Simulation summary

| crystal | space group | method | shear modulus [GPa] | Young's modulus [GPa] |
|---|---|---|---|---|
| ScCo2In | Fm-3m | r2SCAN | 76 | 182 |
| Nb-Ni compound Nb3Ni | #223 | r2SCAN | 85 | 221 |
| B3La2N6Y | #2 | r2SCAN+rVV10 | 71 | 181 |
| manganese platinum arsenide (Mn3PtAs2) | #122 | r2SCAN | 33 | 87 |
| Ca-Fe-Sn compound Ca3Fe4Sn13 | #223 | LDA | 40 | 103 |
| manganese iron indium oxide (MnFeIn2O6) | #187 | r2SCAN+U | 71 | 190 |
| sodium actinium bismuth selenide (Na3AcBi2Se6) | #12 | r2SCAN+rVV10 | 22 | 56 |
| As4Ba2Si | #122 | r2SCAN+rVV10 | 27 | 67 |
| Ti2MnAl | Fm-3m | r2SCAN | 72 | 182 |
| manganese zinc nitride (Mn5ZnN2) | #65 | r2SCAN | 79 | 192 |
| Tb-Mo-Fe compound TbMo2Fe10 | #71 | PBEsol | 81 | 209 |
| Cu3GeO9Si2 | #2 | r2SCAN+U | 31 | 84 |
| ordered Sc0.5Al0.5NbN2 | #164 | r2SCAN | 215 | 518 |
| mercury iridium oxide (Hg3IrO6) | #167 | r2SCAN | 19 | 49 |
| ordered Sn0.5Ge0.5O2 | #88 | r2SCAN | 61.2 | 166 |
| niobium molybdenum oxide (Nb3MoO8) | #8 | r2SCAN+U | 47 | 130 |